DFT results

the relaxation of a second structure type (r2SCAN) run on magnesium polonide (MgPo) in P6_3mc finished: E_g(rock salt) − E_g(starting phase) at the DFT level = -1.31 eV, volume difference of the rock-salt polymorph relative to the original structure = -21.8 %
the relaxation of a second structure type (r2SCAN+rVV10) run on AgI in F-43m finished: E_g(rock salt) − E_g(starting phase) at the DFT level = -0.67 eV, volume difference of the rock-salt polymorph relative to the original structure = -19.3 %